Computed values

Within r2SCAN meta-GGA, an In atom (bonded to 6 O; 3.72 Å from the defect) at an O vacancy holding two H (charge 0; as two H on metals; the missing O was bonded to 2 In and 1 Ga; nearest metals Ga at 1.9 Å, In at 2.0 Å, In at 2.5 Å, Zn at 3.1 Å and Ga at 3.4 Å) in amorphous InGaZnO4 (cooled at 3 K/ps) (remark: such values missed their lab check, which had only other elements; a learned potential made the glass) is found to have a quadrupole coupling C_Q of ¹¹⁵In of -236 MHz and a field-gradient asymmetry η of 0.85.